Computed values

Lu2MgO4 (I4/mmm, No. 139) (at 4.5 GPa) was studied in HSE06@PBE, where its calculated smallest direct gap equals 5.508 eV.
V3TaC4 (Cmmm, No. 65) was studied in DFT (PBE), where its volume equals 9.6 Å³ per atom.
MoGeSi (I4mm, No. 107) (+1% biaxial strain in the (001) plane) was studied in DFT (PBEsol), where its energy relative to the unstrained cell equals 3.648 meV/atom and its mean in-plane stress, positive in tension equals 4.142 GPa.
Within DFT (PBEsol), NiCoGeSi (Pmn21, No. 31) is found to have a density of states within about 0.2 eV of the Fermi level of 0.393 states/eV per atom.
AlV2 (P42/mnm, No. 136) (-3.6% biaxial strain in the (001) plane) was studied in DFT (PBE), where its calculated band gap equals 0.00 eV.
Within DFT (PBEsol), BiAgS2 (P4/mmm, No. 123) is found to have a density of 7.380 g/cm³, a mean distance to the nearest neighbour of 2.737 Å, a lattice constant a of 3.957 Å, a lattice constant c of 5.474 Å and a shortest distance from Bi to another atom of 2.737 Å. In the lab, BiAgS2 (matildite, P-3m1) shows a density of 6.9 g/cm³ (specific gravity of mineral).
Within PBEsol+D3(BJ), Hg7S4Se3 (R3m, No. 160) (remark: doubtful: it includes the strain energy of another functional's geometry) is found to have an energy of formation of -0.17 eV per atom.
ordered MnS0.5Te0.5 (R-3m, No. 166) (+2.4% uniaxial strain along [0001], other dimensions held) was studied in DFT (PBEsol), where its mean Fermi velocity equals 2.028 10⁵ m/s, its largest spin moment on one atom equals 3.775 μB, its energy relative to the unstrained cell equals 2.149 meV/atom and its uniaxial stress, positive in tension equals 1.720 GPa.
ordered In0.5Al0.5P0.25Sb0.75 (Pmm2, No. 25) was studied in PET-MAD-S 1.6 (machine-learned potential), where its volume equals 29.5 Å³ per atom.
Within revPBE, SnCsI2Br (P4/mmm, No. 123) (+2.4% biaxial strain in the (001) plane) (remark: without LO-TO splitting) is found to have a top optical phonon of 38 cm⁻¹.
Within AM05, SnGaCu (I4mm, No. 107) is found to have an energy of formation of 0.07 eV per atom.
Within DFT (PBEsol), RbAsF6 (R-3) is found to have a static permittivity of 5.8.
Within HSE06@PBE, ZnO (P42/mnm) (+2% biaxial strain in the (001) plane) is found to have a calculated smallest direct gap of 2.474 eV. In experiments on unstrained ZnO (P63mc), the band gap is 3.2 eV (bulk).
ordered Cd0.75Mg0.25S0.75Se0.25 (R3m, No. 160) was studied in AM05, where its calculated band gap equals 1.46 eV.
Within DFT (PBEsol), ordered PbHf0.5Ti0.5O3 (P4/mmm, No. 123) (remark: without LO-TO splitting) is found to have a top optical phonon of 751 cm⁻¹.
B1 KCl (at 8 GPa) was studied in HSE06 hybrid DFT, where its calculated band gap equals 7.44 eV. Experiment gives KCl (Fm-3m) at ambient pressure a band gap of 8.7 eV (single crystal, direct).
Within HSE06 hybrid DFT, a 2D sheet of ordered W0.5Mo0.5O3 (-3% biaxial strain in its plane) is found to have a calculated smallest direct gap of 2.079 eV.
Within GFN1-xTB (tight binding), Mo2WTaSe8 (Cm, No. 8) is found to have a density of states within about 0.4 eV of the Fermi level of 0.305 states/eV per atom.
Within HSE06@PBE, wurtzite BAs (P63mc) (-1% biaxial strain in the (0001) plane) is found to have a calculated smallest direct gap of 3.130 eV. Experiment gives unstrained BAs (F-43m) a smallest direct gap of 4.12 eV (298 K, ellipsometry).
Within DFT (PBE), Ti3Ge2Si (P63/mmc) is found to have an energy of formation of -0.45 eV per atom.
ordered In0.5Ga0.5N (R3m, No. 160) (+1% uniaxial strain along [0001], other dimensions held) was studied in DFT (PBEsol), where its mean distance to the nearest neighbour equals 2.000 Å, its shortest distance from In to its first shell of neighbours equals 2.113 Å and its longest distance from In to its first shell of neighbours equals 2.180 Å.
Zr2Nb4C3 (C2/m, No. 12) was studied in r2SCAN meta-GGA, where its density of states within about 0.2 eV of the Fermi level equals 0.606 states/eV per atom.
Within HSE06@PBE, a 2D sheet of ordered Mo0.5W0.5Se2 is found to have an ionization potential of 5.34 eV.
ordered Al0.5Ga0.5P0.25As0.75 (R3m, No. 160) was studied in r2SCAN meta-GGA, where its calculated smallest direct gap equals 1.656 eV.
Within DFT (PBE), Zn5MgS6 (Cm, No. 8) (at 4 GPa) is found to have a lattice constant a of 14.11 Å, a lattice constant b of 3.806 Å, a lattice constant c of 9.082 Å, a density of 3.841 g/cm³, a mean distance to the nearest neighbour of 2.322 Å and a shortest distance from Mg to its first shell of neighbours of 2.380 Å.
Within DFT (PBEsol), BTaC2 (P63mc, No. 186) is found to have a lowest optical phonon at the zone centre (negative if imaginary) of -85.18 cm⁻¹.
SnFe2PbO6 (R3, No. 146) was studied in PET-OMat-S (machine-learned potential) (remark: without LO-TO splitting), where its top optical phonon equals 623 cm⁻¹.
Within DFT (PBEsol), rutile VO2 (P42/mnm) (-1.2% biaxial strain in the (110) plane) is found to have a density of states within about 0.2 eV of the Fermi level of 0.512 states/eV per atom, a spin polarisation near the Fermi level of 72.05 %, a largest spin moment on one atom of 0.779 μB and a mean in-plane stress, positive in tension of -7.705 GPa.
Zr2LaKO6 (I-42m, No. 121) (+2.4% biaxial strain in the (001) plane) was studied in HSE06@PBE, where its calculated smallest direct gap equals 5.369 eV.
A 2D sheet of ordered Sn0.5Ge0.5S0.5Se1.5 was studied in r2SCAN meta-GGA (remark: without LO-TO splitting), where its top optical phonon equals 327 cm⁻¹.
wurtzite SnC (+1.5% biaxial strain in the (0001) plane) was studied in PET-MAD-S 1.6 (machine-learned potential), where its volume equals 16.5 Å³ per atom.
Within PET-OMAD-S (machine-learned potential), Ca2Sr2As2O (Cmm2, No. 35) (+1% biaxial strain in the (100) plane) is found to have a volume of 24.8 Å³ per atom.